Formula, Case, Method, Electron affinity [eV]
(11-20)-oriented wurtzite CuH surface, 5.7 Å thin film, rSCAN, 3.38